Experiment gives CsCl (Fm-3m) a density of 3.23 g/cm³ (halite type, high-temperature phase) and a = 7.1 Å (rock-salt, high-temperature phase, above 445 C). At the PBEsol level, β-cesium chloride shows a mass density of 3.404 g/cm^3, an average nearest-neighbour interatomic distance of 3.450 angstrom, a lattice parameter a of 6.900 angstrom and a shortest Cs–X distance (X any atom) of 3.450 angstrom.
According to PBEsol, half-Heusler LiCdN (F-43m) has a mass density of 5.914 g/cm^3, an average nearest-neighbour interatomic distance of 2.300 angstrom, a lattice parameter a of 5.311 angstrom and a mean bond length between the Cd site and its 4 nearest neighbours of 2.300 angstrom.
Experimentally, YB2 (AlB2 type, P6/mmm) has a density of 5.07 g/cm³ (calculated from lattice constants, X-ray density). At the r2SCAN level, YB2 (I4/mmm) shows a mass density of 3.865 g/cm^3, an average nearest-neighbour interatomic distance of 1.886 angstrom, a lattice parameter a of 3.756 angstrom, a c-axis length of 6.732 angstrom and a mean first-shell distance ⟨R⟩ for the B site of 1.528 angstrom.
Experimentally, Ba (bcc, Im-3m) has a density of 3.6 g/cm³. At the PBEsol level, hcp Ba (P63/mmc) shows a mass density of 3.939 g/cm^3, an average nearest-neighbour interatomic distance of 4.340 angstrom, a lattice parameter a of 4.344 angstrom, a c-axis length of 7.085 angstrom and a shortest Ba–X distance (X any atom) of 4.340 angstrom.